Calculated properties

compound & case & method & remark & thermochemical threshold energy at 0 K [eV] \\
\hline
gas-phase EI fragmentation NiCl(OH) + e⁻ → [Ni(OH)]⁺ + Cl + 2e⁻ & - & ωB97M-V//ωB97X-D3(BJ) & not checked against measurements & 12.55 \\
gas-phase ion-pair formation e⁻ + BHMe2 → BHMe⁺ + CH3⁻ + e⁻ & - & PBE0-D3(BJ)//ωB97X-D3(BJ) & not checked against measurements & 11.50 \\
gas-phase reaction e + In(O2CH)3 → In(O2CH)2 + O2CH⁺ + 2e with rearrangement of the cation & - & ωB97M-V//ωB97X-D3(BJ) & not checked against measurements & 11.66 \\
the gas-phase dissociative electron attachment e⁻ + TaCl2(NH2) → TaCl2⁻ + NH2 & - & ωB97M-V//ωB97X-D3(BJ) & not checked against measurements; a ground state's spin is unsure; spin-contaminated & 2.87 \\
gas-phase dissociative ionization e⁻ + GeCp(OH) → Ge(OH)⁺ + Cp + 2 e⁻ & - & PBE0-D3(BJ)//ωB97X-D3(BJ) & not checked against measurements & 9.73 \\
the gas-phase dissociative electron attachment e⁻ + SiClBrI2 → SiClI2 + Br⁻ & - & ωB97M-V//ωB97X-D3(BJ) & not checked against measurements & 0.44 \\
ionizing collision of an electron with a free MoO2ClI molecule producing MoO2Cl + I⁺ + 2e & - & PBE0-D3(BJ)//ωB97X-D3(BJ) & not checked against measurements; includes a large, rough spin-orbit shift & 13.26 \\
the gas-phase ion-pair formation e⁻ + CF3OCHF2 → CF3OCF2⁺ + H⁻ + e⁻ & parent molecule: difluoromethyl trifluoromethyl ether & r²SCAN-D4//ωB97X-D3(BJ) & not checked against measurements & 11.65 \\
dissociative electron capture by gaseous Re(OH)3 to form the Re(OH)2⁻ anion and neutral OH & - & PBE0-D3(BJ)//ωB97X-D3(BJ) & not checked against measurements & 3.24 \\
gas-phase dissociative ionization e⁻ + BCl(NMe2)2 → BCl(NMe2)⁺ + NMe2 + 2 e⁻ & - & r²SCAN-D4//ωB97X-D3(BJ) & not checked against measurements & 10.90 \\
gas-phase DEA channel CF3OCF=CF2 + e⁻ → CF3OCFCF⁻ + F & parent molecule: perfluoro(methyl vinyl ether) & CCSD(T)//ωB97X-D3(BJ) & not checked against measurements & 2.76 \\
the gas-phase dissociative ionization e⁻ + Hf(OMe)4(NCMe) → Hf(OMe)4⁺ + MeCN + 2 e⁻ & NCMe: acetonitrile & PBE0-D3(BJ)//ωB97X-D3(BJ) & not checked against measurements & 9.21 \\